Crystal, Space group, System, Functional, Remark, Result
tetragonal InMg₂CuS₄, #121, -, r²SCAN+rVV10, -, "r2SCAN-BTE phonon thermal conductivity at 300 K, maximised over all directions 9.33 W/(m·K)"
rhombohedral BiRbS₂, #166, -, r²SCAN+rVV10, -, "r2SCAN-BTE phonon thermal conductivity at 300 K, maximised over all directions 1.81 W/(m·K)"
ScNaSi₂O₆ pyroxene, -, -, DFT-r2SCAN, -, "r2SCAN-BTE phonon thermal conductivity at 300 K, maximised over all directions 6.71 W/(m·K)"
orthorhombic ZnMg₂O₃, #71, temperature: 300, r²SCAN+rVV10, -, "r2SCAN-BTE phonon thermal conductivity at 300 K, maximised over all directions 20.72 W/(m·K); isotopically pure average lattice thermal conductivity at 300 K (r2SCAN, BTE) 19.07 W/(m·K); 4ph scattering rate Γ_4ph normalised by the total rate for heat-carrying modes at 300 K (BTE with r2SCAN force constants) 9.5 %; mean free path above which phonons carry half of the heat at 300 K (Boltzmann transport, r²SCAN) 197.4 nm; κph,a (300 K, r2SCAN BTE) 20.72 W/(m·K); κL along b at 300 K (r2SCAN, phonon BTE) 16.65 W/(m·K)"
Cd2As3I, C2/c, -, DFT-r2SCAN, -, "r2SCAN-BTE phonon thermal conductivity at 300 K, maximised over all directions 1.78 W/(m·K)"
hexagonal GaScO₃, #185, -, DFT-r2SCAN, -, "r2SCAN-BTE phonon thermal conductivity at 300 K, maximised over all directions 13.40 W/(m·K)"
monoclinic NbIBr₂Cl, #12, -, r²SCAN+rVV10, -, "r2SCAN-BTE phonon thermal conductivity at 300 K, maximised over all directions 3.43 W/(m·K)"
half-Heusler SnPtZr, -, -, r²SCAN+rVV10, -, "r2SCAN-BTE phonon thermal conductivity at 300 K, maximised over all directions 17.49 W/(m·K); increase in lattice thermal conductivity on isotopic purification at 300 K (dispersion-corrected r2SCAN) 5.45 %"
olivine-type SnMg₂Se₄, -, -, r²SCAN+rVV10, -, "r2SCAN-BTE phonon thermal conductivity at 300 K, maximised over all directions 2.79 W/(m·K)"
orthorhombic PtPb₂O₆, #58, -, DFT-r2SCAN, -, "r2SCAN-BTE phonon thermal conductivity at 300 K, maximised over all directions 14.94 W/(m·K)"
monoclinic ScBi₃S₆, #11, temperature: 300, r²SCAN+rVV10, -, "r2SCAN-BTE phonon thermal conductivity at 300 K, maximised over all directions 1.94 W/(m·K); isotopically pure average lattice thermal conductivity at 300 K (r2SCAN, BTE) 1.23 W/(m·K); 4ph scattering rate Γ_4ph normalised by the total rate for heat-carrying modes at 300 K (BTE with r2SCAN force constants) 10.6 %; mean free path above which phonons carry half of the heat at 300 K (Boltzmann transport, r²SCAN) 8.2 nm; κph,a (300 K, r2SCAN BTE) 0.63 W/(m·K); κL along b at 300 K (r2SCAN, phonon BTE) 1.94 W/(m·K)"
hexagonal Bi₂Ge₃O₉, #176, -, DFT-r2SCAN, -, "r2SCAN-BTE phonon thermal conductivity at 300 K, maximised over all directions 0.99 W/(m·K)"
CuPt-type GaInP₂, -, -, DFT-r2SCAN, -, "r2SCAN-BTE phonon thermal conductivity at 300 K, maximised over all directions 45.74 W/(m·K)"
HgZn2Se3, Cc, temperature: 300, DFT-r2SCAN, -, "r2SCAN-BTE phonon thermal conductivity at 300 K, maximised over all directions 1.81 W/(m·K); isotopically pure average lattice thermal conductivity at 300 K (r2SCAN, BTE) 1.62 W/(m·K); 4ph scattering rate Γ_4ph normalised by the total rate for heat-carrying modes at 300 K (BTE with r2SCAN force constants) 23.2 %; mean free path above which phonons carry half of the heat at 300 K (Boltzmann transport, r²SCAN) 61.4 nm; κph,a (300 K, r2SCAN BTE) 1.65 W/(m·K); κL along b at 300 K (r2SCAN, phonon BTE) 1.37 W/(m·K)"
NaSbI4, C2/m, -, r²SCAN+rVV10, -, "r2SCAN-BTE phonon thermal conductivity at 300 K, maximised over all directions 1.50 W/(m·K)"
stannite ZnCu₂SiTe₄, #121, -, r²SCAN+rVV10, -, "r2SCAN-BTE phonon thermal conductivity at 300 K, maximised over all directions 9.93 W/(m·K)"
rhombohedral InGeSe₃, #148, "temperature: 300, grain: 20", r²SCAN+rVV10, -, "r2SCAN-BTE phonon thermal conductivity at 300 K, maximised over all directions 4.68 W/(m·K); isotopically pure average lattice thermal conductivity at 300 K (r2SCAN, BTE) 3.56 W/(m·K); 4ph scattering rate Γ_4ph normalised by the total rate for heat-carrying modes at 300 K (BTE with r2SCAN force constants) 6.0 %; mean free path above which phonons carry half of the heat at 300 K (Boltzmann transport, r²SCAN) 48.8 nm; κph,a (300 K, r2SCAN BTE) 4.68 W/(m·K); κL along b at 300 K (r2SCAN, phonon BTE) 4.68 W/(m·K)"
tetragonal Ga₂MgTe₄, #82, -, DFT-r2SCAN, -, "r2SCAN-BTE phonon thermal conductivity at 300 K, maximised over all directions 5.55 W/(m·K)"
tetragonal PtSe, #131, temperature: 300, DFT-r2SCAN, -, "r2SCAN-BTE phonon thermal conductivity at 300 K, maximised over all directions 39.53 W/(m·K); isotopically pure average lattice thermal conductivity at 300 K (r2SCAN, BTE) 38.82 W/(m·K); 4ph scattering rate Γ_4ph normalised by the total rate for heat-carrying modes at 300 K (BTE with r2SCAN force constants) 9.0 %; mean free path above which phonons carry half of the heat at 300 K (Boltzmann transport, r²SCAN) 176.0 nm; κph,a (300 K, r2SCAN BTE) 39.53 W/(m·K); κL along b at 300 K (r2SCAN, phonon BTE) 39.53 W/(m·K)"
Sr3Sn2O7, Cmc21, temperature: 300, DFT-r2SCAN, -, "r2SCAN-BTE phonon thermal conductivity at 300 K, maximised over all directions 2.88 W/(m·K); isotopically pure average lattice thermal conductivity at 300 K (r2SCAN, BTE) 2.55 W/(m·K); 4ph scattering rate Γ_4ph normalised by the total rate for heat-carrying modes at 300 K (BTE with r2SCAN force constants) 13.0 %; mean free path above which phonons carry half of the heat at 300 K (Boltzmann transport, r²SCAN) 30.1 nm; κph,a (300 K, r2SCAN BTE) 2.15 W/(m·K); κL along b at 300 K (r2SCAN, phonon BTE) 2.59 W/(m·K)"
orthorhombic Ga₂CaTe₄, #66, -, r²SCAN+rVV10, -, "r2SCAN-BTE phonon thermal conductivity at 300 K, maximised over all directions 2.26 W/(m·K)"
chalcopyrite silver gallium diselenide, #122, -, DFT-r2SCAN, -, "r2SCAN-BTE phonon thermal conductivity at 300 K, maximised over all directions 0.84 W/(m·K)"
orthorhombic Cu₃AsSe₂S₂, #31, temperature: 300, DFT-r2SCAN, without scattering by electrons, "r2SCAN-BTE phonon thermal conductivity at 300 K, maximised over all directions 4.19 W/(m·K); isotopically pure average lattice thermal conductivity at 300 K (r2SCAN, BTE) 3.84 W/(m·K); κph,a (300 K, r2SCAN BTE) 3.83 W/(m·K); κL along b at 300 K (r2SCAN, phonon BTE) 3.43 W/(m·K); c-axis lattice thermal conductivity at 300 K from the Boltzmann transport equation with r2SCAN 4.19 W/(m·K)"
cubic GaLiK₂F₆, #225, temperature: 300, DFT-r2SCAN, -, "r2SCAN-BTE phonon thermal conductivity at 300 K, maximised over all directions 2.35 W/(m·K); isotopically pure average lattice thermal conductivity at 300 K (r2SCAN, BTE) 2.36 W/(m·K); 4ph scattering rate Γ_4ph normalised by the total rate for heat-carrying modes at 300 K (BTE with r2SCAN force constants) 18.7 %; mean free path above which phonons carry half of the heat at 300 K (Boltzmann transport, r²SCAN) 8.3 nm; κph,a (300 K, r2SCAN BTE) 2.35 W/(m·K); κL along b at 300 K (r2SCAN, phonon BTE) 2.35 W/(m·K)"